Simulation summary

Calculations on Ni substituting for Si at the Σ11 (113)[1-10] symmetric tilt grain boundary in fluorite CoSi2 (most stable site, one solute atom per 0.94 nm²) with r2SCAN yield a nearest Si neighbor distance of the Ni solute of 2.15 Å, a nearest Co neighbor distance of the Ni solute of 2.35 Å, a Bader charge of the Ni solute of -0.48 e, a magnetic moment of the Ni solute (Hirshfeld) of 0.00 μ_B and a volume of the Voronoi polyhedron around the Ni solute of 11.7 Å³.